We ran r2SCAN on an In atom (bonded to 5 O; 3.35 Å from the defect) at an O vacancy holding one H (charge -1; as H on metal; the missing O was bonded to 3 In and 1 Zn; nearest metals In at 1.7 Å, Zn at 2.1 Å, In at 2.5 Å, In at 2.6 Å and In at 3.4 Å) in amorphous 5:1:3 indium-gallium-zinc oxide (remark: such values missed their lab check, which had only other elements; a learned potential made the glass; it may ionize in a larger cell; metals trap two of the electrons, and in HSE06 such forms are almost never as stable as charge +1) and found that its ¹¹⁵In NQCC (C_Q) is -129 MHz and its asymmetry ηQ of the quadrupole coupling tensor is 0.67.
We ran rev-vdW-DF2 on HNMe2 adsorbed on bare RuAl(110) (coverage 1.00 per nm², intact) and found that its shortest bond from adsorbate N to surface Ru is 2.27 Å.
We ran scalar-relativistic r²SCAN on an isolated pair of neutral V and Bi atoms (lowest electronic state found, classical scattering by the repulsive part of the potential, Bi striking V at rest, by laboratory energy) (remark: not checked against measurements) and found that its nuclear contribution to the stopping cross section at 510 eV is 808 eV Å², its nuclear contribution to the stopping cross section at 1531 eV is 1490 eV Å², its nuclear contribution to the stopping cross section at 5102 eV is 2670 eV Å² and its nuclear contribution to the stopping cross section at 15307 eV is 4290 eV Å².
When hexafluoroacetylacetone (enol) adsorbed on α-cristobalite SiO2(101) with 2.4 OSiMe3 and 2.4 OH per nm² (coverage 0.61 per nm², intact) is calculated with r²SCAN+rVV10 (remark: distant slab atoms move, so it may depend on the cell's size; one of several forms of this termination; at best metastable, as a reacted form is lower in r2SCAN+rVV10), the min. nonbonded d(H···O), H in adsorbate, O in surface is 2.11 Å and the largest O-H bond length change upon adsorption is -0.020 Å.
When Ta,N-codoped polar orthorhombic HfO2 (Pca2₁) with Ta on 3.12% of cation sites and N on 1.56% of anion sites (stress-free, one quasi-random Hf31TaO63N cell, uniform polarization reversal with the polar and spacer layers swapping roles) is calculated with r²SCAN+rVV10 (remark: another path to the same state is lower), the average volume per cation in the transition-state structure is 35.09 Å3 and the theoretical energy band gap (at the transition state) is 4.40 eV.
We ran r2SCAN on a free-standing 0.47 nm thick (100) film of Mo in Im-3m (3 atomic layers) (remark: magnetic here, unlike the bulk, perhaps spuriously) and found that its geometry-optimised interlayer separation (layers 1 and 2 from the top) is 1.431 Å and its geometry-optimised interlayer separation (layers 2 and 3 from the top) is 1.431 Å.
When a free-standing (-111) slab of monoclinic (P21/c) HfO2 with 6 cation layers (bare, doped with 1 Ce for Hf per 44 Å² cell, dopants in the middle layers) is calculated with one-shot HSE06 on r²SCAN+rVV10 orbitals and geometries (remark: not checked against measurements; the k-mesh can miss a band edge), the ionisation potential referenced to the higher of the two faces' vacuum levels is 7.57 eV, the ionization potential (IP) at the face with the lower vacuum level is 7.54 eV, the electron affinity Eea of the termination with the higher vacuum energy is 3.12 eV, the electron affinity relative to the lower of the film's two vacuum levels is 3.09 eV and the theoretical energy band gap (counting any surface states) is 4.45 eV.
We ran transition-state theory on r²SCAN+rVV10 on the reaction O-[C4H12NSi]* + Ru(EtCp)2 → O-Ru(EtCp)* + [C4H12NSi]EtCp* (Ru(EtCp)2 = bis(ethylcyclopentadienyl)ruthenium) at a full inhibitor layer of bis(dimethylamino)dimethylsilane (bound by SiMe2(NMe2)2 + H* → SiC4H12N* + C2H7N; 2.0 per nm²), less one molecule per cell, on amorphous TiO2 with 4.1 OH/nm² (1.46 nm² cell, gas at 10 Pa) (remark: not checked against measurements; an unconfirmed saddle; one patch of a glass that a learned potential made; the product can fall back, so it assumes a further step that takes 1 s; with estimated vibrations) and found that its base-10 logarithm of the per-site net rate in s⁻¹ at 150 °C, assuming no competing reactions is -38.7, its base-10 logarithm of the per-site net rate in s⁻¹ at 250 °C, assuming no competing reactions is -34.1 and its base-10 logarithm of the per-site net rate in s⁻¹ at 350 °C, assuming no competing reactions is -31.0.
We ran r²SCAN+rVV10 on a rutile-based superlattice of TiO2 and ZrO2 layered parallel to the (001) plane (7 and 1 cation planes in turn, stress-free, space group Pmna) (remark: not checked against measurements) and found that its effective coordination number (ECoN) of Zr is 6, its maximum displacement of zirconium atoms from their ideal sites is 0.00 Å and its maximum displacement of oxygen atoms from their ideal sites is 0.13 Å.
When AlN (wurtzite), B content 4.17% of cation sites ((0001) film at -1% biaxial strain, one quasi-random Al46B2N48 cell) is calculated with r2SCAN (remark: the same calculation in r2SCAN+rVV10 missed its lab check), the k_t² is 4.2 %.
We ran r²SCAN+rVV10 on CF4 adsorbed on Si(100)-(2×1), with one H on each dimer atom (coverage 0.85 per nm², intact) and found that its surface deformation energy is 0.00 eV, its deformation energy of the adsorbate is 0.00 eV, its interaction energy of the deformed adsorbate and surface is -0.18 eV, its nonlocal dispersion contribution to the adsorption energy is -0.14 eV, its change in vibrational zero-point energy (ZPE) due to adsorption is 0.01 eV and its harmonic wavenumber of the highest-frequency adsorbate mode is 1234 cm-1.
When Mg-doped rutile TiO2 with 1 Mg replacing Ti and 1 O vacancy per 16 formula units (lowest arrangement found, stress-free, space group Cm) is calculated with DD-PBE0 on r²SCAN+rVV10 geometries (remark: not checked against measurements), the theoretical energy band gap is 3.28 eV.